Formula, Theory, Calculated largest E_g near the Fermi energy [eV], Calculated E_LUMO − E_HOMO [eV], lab value
zircon LuVO4, HSE, 4.589, 4.589, band gap 3.8 eV (single crystal)